Calculated properties

crystal & case & method & quadrupole coupling eQVzz/h of ⁷³Ge [MHz] & net spin on the atom (in its Voronoi cell) [electrons] \\
\hline
quartz-type germanium oxide & point defect N_{O}, charge 0, spin 1/2, about C1 symmetry, nucleus: Ge with 3 O at 1.74 to 1.75 Å and 1 N at 1.82 Å, 1.82 Å from the atom with the most spin, mean of 2 alike & DD-PBE0 on HSE06 geometries & 18.0 & 0.001 \\